Simulation summary

ytterbium platinum germanide YbPtGe [#62], (010)-oriented surface, 6.5 Å thick film by HISS (remark: doubtful: it includes the strain energy of another functional's geometry) → surface energy 1.21 J/m2
titanium molybdenum carbide Ti3MoC4 [#12], (010)-oriented surface, 7.6 Å thick film by HSE06 (remark: doubtful: it includes the strain energy of another functional's geometry) → surface energy 3.58 J/m2
Ag2SO3 [#14], (001)-oriented surface, 14.1 Å thick film by WC (remark: doubtful: it includes the strain energy of another functional's geometry) → surface energy 0.34 J/m2
Ir2Rh [I4/mmm], (101) surface, 10.5 Å film by r²SCAN → surface energy 2.79 J/m2
hafnium tungsten silicide HfWSi [#62], (100)-oriented surface, 6.9 Å thick film by GGA-PBEsol → surface energy 3.41 J/m2
intermetallic NbPd [#12], (100)-oriented surface, 18.1 Å thick film by LDA (remark: doubtful: it includes the strain energy of another functional's geometry) → surface energy 2.14 J/m2
cesium lithium iron chloride Cs2LiFeCl6 [#225], (110)-oriented surface, 7.1 Å thick film by r2SCAN+rVV10 (remark: not the ground state; doubtful: it includes the strain energy of another functional's geometry) → surface energy 0.28 J/m2
yttrium palladium arsenide Y2PdAs2 [#186], (10-10)-oriented surface, 11.0 Å thick film by PET-OMat-S (machine-learned potential) → surface energy 1.36 J/m2
ordered Ba0.5Sr1.5Zn [#12], (110)-oriented surface, 12.8 Å thick film by GGA-PBEsol → surface energy 0.55 J/m2
intermetallic Ag7Cu3 [#123], (101)-oriented surface, 8.5 Å thick film by HSE06 (remark: doubtful: it includes the strain energy of another functional's geometry) → surface energy 1.06 J/m2
MgNi3 [P63/mmc], (0001) surface, 8.2 Å film by EAM (force field) → surface energy 1.16 J/m2
cadmium tin oxide Cd2SnO4 [#12], (100)-oriented surface, 10.0 Å thick film by r2SCAN+rVV10 → surface energy 0.89 J/m2
erbium tin germanide ErSnGe [#63], (001)-oriented surface, 4.0 Å thick film by GGA-PBEsol → surface energy 0.83 J/m2
intermetallic SrPtIn [#198], (001)-oriented surface, 14.0 Å thick film by r2SCAN+SOC (remark: doubtful: it includes the strain energy of another functional's geometry) → surface energy 0.81 J/m2
intermetallic Rh3Al4 [#166], (10-11)-oriented surface, 10.7 Å thick film by HSE06 (remark: doubtful: it includes the strain energy of another functional's geometry) → surface energy 1.94 J/m2
intermetallic Mg4Zr5 [#139], (100)-oriented surface, 18.8 Å thick film by vdW-DF3-opt1 (remark: doubtful: it includes the strain energy of another functional's geometry) → surface energy 1.62 J/m2
francium potassium arsenide FrK2As [#225], (110)-oriented surface, 8.8 Å thick film by mBEEF (remark: doubtful: it includes the strain energy of another functional's geometry) → surface energy 0.28 J/m2
intermetallic Ti2CoIn [#12], (100)-oriented surface, 18.5 Å thick film by HSEsol (remark: doubtful: it includes the strain energy of another functional's geometry) → surface energy 1.85 J/m2
niobium molybdenum germanide Nb4MoGe3 [#140], (101)-oriented surface, 11.3 Å thick film by GGA-PBEsol → surface energy 2.15 J/m2
CrPtNi3 [C2/m], (100) surface, 19.0 Å film by WC (remark: doubtful: it includes the strain energy of another functional's geometry) → surface energy 2.68 J/m2
Ba2NH [#164], (11-20)-oriented surface, 5.8 Å thick film by HSE06 → surface energy 0.59 J/m2
Sc4La2Ge3O2 [#139], (101)-oriented surface, 8.4 Å thick film by HSE06 (remark: doubtful: it includes the strain energy of another functional's geometry) → surface energy 1.19 J/m2
NiCu [C2/m], (001) surface, 7.7 Å film by LDA (remark: doubtful: it includes the strain energy of another functional's geometry) → surface energy 2.97 J/m2
yttrium tungsten oxide YWO4 [#15], (010)-oriented surface, 16.4 Å thick film by r²SCAN → surface energy 0.84 J/m2
strontium gold phosphide SrAuP [#109], (100)-oriented surface, 6.4 Å thick film by r²SCAN → surface energy 0.99 J/m2
intermetallic MgY4In3 [#139], (100)-oriented surface, 5.2 Å thick film by HSE06 (remark: doubtful: it includes the strain energy of another functional's geometry) → surface energy 1.03 J/m2
intermetallic CaPd4Sn2 [#140], (101)-oriented surface, 8.7 Å thick film by GGA-PBEsol → surface energy 1.27 J/m2
Sn2Pb3S2Te3 [#8], (010)-oriented surface, 8.7 Å thick film by LDA (remark: doubtful: it includes the strain energy of another functional's geometry) → surface energy 0.38 J/m2
strontium lanthanum tin oxide SrLa2SnO6 [#14], (001)-oriented surface, 6.0 Å thick film by N12 (remark: doubtful: it includes the strain energy of another functional's geometry) → surface energy 0.73 J/m2
intermetallic Y5PtAu4 [#123], (110)-oriented surface, 10.0 Å thick film by GGA-PBEsol → surface energy 1.10 J/m2
intermetallic SrAuBi [#186], (11-20)-oriented surface, 7.2 Å thick film by LDA (remark: doubtful: it includes the strain energy of another functional's geometry) → surface energy 0.88 J/m2
potassium bromide KBr3 [#166], (10-10)-oriented surface, 10.7 Å thick film by HISS (remark: doubtful: it includes the strain energy of another functional's geometry) → surface energy 0.11 J/m2